formula  space group  method  remark  result
Ti2PtCuAl2  P-6m2  PBEsol  without LO-TO splitting  top optical phonon 361 cm-1
ordered Sr0.5Ca0.5O  P4/mmm  PBEsol  -  volume 15.4 Å³/atom